| crystal | space group | method | remark | formation energy [eV per atom] |
|---|---|---|---|---|
| tetragonal FeTi$_{2}$Si$_{2}$ | P4/mbm | BEEF-vdW | doubtful: it includes the strain energy of another functional's geometry | -0.66 |
| orthorhombic ordered Sn$_{0.4}$Ge$_{0.6}$Se | Immm | MS-B86bl | - | -0.20 |
| tetragonal SrAg$_{4}$Sb$_{4}$ | I4/m | GAM | doubtful: it includes the strain energy of another functional's geometry | 0.16 |
| Sn3Ge12Si | P3m1 | DFT-r2SCAN | - | 0.06 |
| tetragonal Pt$_{5}$Ag$_{4}$ | I4/mmm | OFR2 | doubtful: it includes the strain energy of another functional's geometry | 0.01 |
| tetragonal Ti$_{2}$FeIr$_{2}$PdZn$_{2}$ | P$\bar{4}$m2 | WC | doubtful: it includes the strain energy of another functional's geometry | -0.58 |
| Hf2RuPdAs2 | I-42d | PET-MAD-S 1.6 (machine-learned potential) | - | -0.81 |
| monoclinic Ti$_{5}$CrSn$_{2}$O | Cm | DFT-r2SCAN | - | -0.79 |